We ran HSE06 on r2SCAN geometries on a Ga atom (bonded to 4 O; 3.40 Å from the defect) at an O vacancy holding one H (charge -1; as H on metal; the missing O was bonded to 1 In, 1 Ga and 2 Zn; nearest metals Ga at 1.9 Å, Zn at 2.0 Å, In at 2.2 Å, Zn at 2.7 Å and Ga at 3.5 Å) in a-InGaZnO₄ at a low density of 5.53 g/cm³ (remark: such values missed their lab check; a learned potential made the glass; it may ionize in a larger cell; metals trap two of the electrons, and in HSE06 such forms are almost never as stable as charge +1) and found that its NQCC C_Q for Ga-71 is 12.1 MHz.